DFT results

| crystal | symmetry | system | theory | remark | result |
|---|---|---|---|---|---|
| ordered Hf0.5Zr0.5C | R-3m | Y dopant on a Zr site, +1% equibiaxial strain in (0001) ∥ cubic {111}, replacing 1 in every 8 | AM05 | - | density of states within about 0.4 eV of the Fermi level 0.175 states/eV per atom |
| TiNbC2 | R-3m | B dopant on a C site, x_B = 25% | revPBE | - | density of states within about 0.4 eV of the Fermi level 0.301 states/eV per atom |
| NiCu | P-6m2 | - | GGA-PBEsol | doubtful | density of states within about 0.4 eV of the Fermi level 1.086 states/eV per atom |
| Y3Sc3FeSbP | Pm | - | LDA | - | density of states within about 0.4 eV of the Fermi level 0.983 states/eV per atom; energy of mixing from Y3Sc3FeSb2 and Y3Sc3FeP2 in the Amm2 structure 7.836 meV/atom |
| HfTiCSi | Pm | In dopant on a Si site (6-fold site), 1/8 substitution | GGA-PBE | - | density of states within about 0.4 eV of the Fermi level 0.429 states/eV per atom |
| Hf2SSe2Te | Pm | neutral Se vacancy (site 1 of 2), 24-atom cell | PBE+D3(BJ) | - | density of states within about 0.4 eV of the Fermi level 0.317 states/eV per atom |
| YB2C2 | P4/mbm | La dopant on an Y site, 1/8 substitution | r²SCAN | - | density of states within about 0.4 eV of the Fermi level 0.172 states/eV per atom |
| VNbO4 | Imm2 | N dopant on an O site (next to 1 Nb and 1 V), x_N = 25% | GGA-PBEsol | - | density of states within about 0.4 eV of the Fermi level 0.342 states/eV per atom; spin polarisation near the Fermi level 70.91 %; net spin moment of the cell 1 μB; largest spin moment on one atom 0.611 μB |
| Pd6GeSi2 | P31m | neutral Si-site vacancy, 27-atom host supercell | r²SCAN | - | density of states within about 0.4 eV of the Fermi level 0.327 states/eV per atom |
| HfTiS2Se2 | P-3m1 | neutral Se-on-S antisite, 24-atom host supercell | PBE+D3(BJ) | doubtful | density of states within about 0.4 eV of the Fermi level 0.245 states/eV per atom |
| orthorhombic MnAl6 | - | Ti dopant on a Mn site, 1/4 substitution | GGA-PBEsol | - | density of states within about 0.4 eV of the Fermi level 0.454 states/eV per atom |
| B2 cobalt aluminide | Pm-3m | Zn dopant on an Al site, x_Zn = 25% | r²SCAN | - | density of states within about 0.4 eV of the Fermi level 0.340 states/eV per atom |